Calculated properties

DFT (r2SCAN) gives cubic LiCaRhH$_6$ (F$\bar{4}$3m) an electron effective mass of 0.51 m_e. r2SCAN+rVV10 gives monoclinic C$_2$H$_8$N$_2$ (P2$_1$/c) an electron effective mass of 0.71 m_e. DFT (r2SCAN) predicts that rhombohedral SrBiO$_3$ (R3) has an electron effective mass of 3.70 m_e. r2SCAN+rVV10 predicts that monoclinic C$_8$H$_4$BrN$_2$OTl (P2$_1$/c) has an electron effective mass of 4.90 m_e. DFT (r2SCAN) gives monoclinic Pt$_5$In$_2$S$_6$ (P2$_1$/c) an electron effective mass of 0.75 m_e. r2SCAN+rVV10 predicts that monoclinic LiCaI$_3$ (P2$_1$/m) has an electron effective mass of 0.80 m_e. DFT (r2SCAN) gives tetragonal Nb$_4$Ir$_5$Sb$_5$ (I$\bar{4}$) an electron effective mass of 0.61 m_e. r2SCAN+rVV10 gives monoclinic C$_{18}$H$_{13}$NO (C2/c) an electron effective mass of 3.10 m_e. DFT (r2SCAN) gives hexagonal La$_3$MnGaS$_7$ (P6$_3$) an electron effective mass of 4.90 m_e. r2SCAN+rVV10 gives RbKAg2Br4 (I222) an electron effective mass of 0.92 m_e. DFT (r2SCAN) predicts that triclinic Li$_2$NbS$_3$ (P$\bar{1}$) has an electron effective mass of 1.10 m_e. r2SCAN+rVV10 predicts that C16H40Br6Mg4O5 (I-4) has an electron effective mass of 0.90 m_e. r2SCAN+rVV10 gives monoclinic Tl$_3$Ba$_2$NpS$_6$ (C2/m) an electron effective mass of 5.60 m_e. r2SCAN+rVV10 predicts that triclinic C$_{14}$H$_{15}$ClN$_2$O$_2$S (P$\bar{1}$) has an electron effective mass of 6.40 m_e. DFT (r2SCAN) gives tetragonal copper bismuthate (I4cm) an electron effective mass of 3.70 m_e. DFT (r2SCAN) predicts that tetragonal BaSrTiO$_4$ (I4mm) has an electron effective mass of 0.71 m_e.